First-principles data

| Compound | Space group | Functional | Result |
|---|---|---|---|
| CuMnSb | F-43m | r²SCAN | density 7.08 g cm⁻³; energy relative to the most stable decomposition products 28 meV per atom; cohesive energy 3.35 eV/atom; DOS at the Fermi level 0.09 per eV per atom |
| TmRhSi3 | P4/nmm | r²SCAN | heat of formation -0.64 eV/atom |